Computed values

compound  symmetry  system  functional  surface energy σ [J/m²]
Bi2 Zr1(130)  Pnnm, no. 58  -  r²SCAN  0.77
Co6 Ge2 Si1(011)  Amm2, no. 38  -  r²SCAN  1.70
Ca2YSbO6  R-3  (10-14) surface  r²SCAN  1.37
alpha-ThSi2-type LaSi2  I41/amd  (112) surface  r²SCAN  0.76
Ag5 In1 Y12(101)  Immm, no. 71  -  r²SCAN  1.06
Cu1 Hf1 Ir1(010)  Cmcm, no. 63  -  r²SCAN  2.08
Nb5S8  P63/mmc  (10-10) surface  r²SCAN  1.11
Cr1 Mo7(12$\bar{3}$2)  R$\bar{3}$m, no. 166  -  r²SCAN  3.05